Computed values

## extra Bi atom in fluorosilicate glass (SiOF) with 7% F, net charge -1, mean of per-cell minimum-energy sites
r2SCAN results
remark: this method missed its lab check; the glass is a bond-switching model
d_NN of Bi: 2.54 Å

## bond scission in Mo(HF)NF* to give MoNF* and HF* on a β-Mo2N(001) slab terminated by Mo and N atoms
harmonic transition-state theory on RPBE//rev-vdW-DF2 results
remark: no saddle, as the path falls straight to the products
log10(k_1/s⁻¹), forward step, T = 200 °C: 13.0
log10(k_1/s⁻¹), forward step, T = 300 °C: 13.1
log10(k_1/s⁻¹), forward step, T = 400 °C: 13.1